We ran optB88-vdW//rev-vdW-DF2 on O* on Mo(110) at an acac* precoverage of 1.7 nm⁻² (1.75 nm² cell, acac: acetylacetonate) (remark: the same calculation in rev-vdW-DF2 missed its lab check on clean surfaces; the search may have missed a lower arrangement of the layer; the clean surface's cell may differ in width) and found that its ΔE_ads relative to the clean surface (positive = weaker adsorption) is -0.06 eV.